First-principles data

Compound  Case  Theory  Si-Si internuclear distance across the new bond in the optimized product structure [angstrom]  C-Si bond length of the newly formed bond in the product [angstrom]
otherwise H-covered Si(001) with a (2×1) reconstruction  reaction SiH3CH3(g) → SiH3* + CH3* (dissociative adsorption) at the two atoms of one dimer (bare Si and bare Si), 2.36 nm² simulation cell  r2SCAN+rVV10  2.34  1.90